a free-standing (001) film of 6 cation layers cut from monoclinic (P21/c) Hf0.5Zr0.5O2, Hf and Zr in alternate planes, 2×1 cell, bare, doped with 1 Ti for Hf per 53 Å² cell, dopants in the middle layers
functional: one-shot HSE06 on r²SCAN+rVV10 orbitals and geometries
remark: not checked against measurements
solution energy with chemical potentials set by rutile TiO₂ and m-HfO₂: 0.286 eV per Ti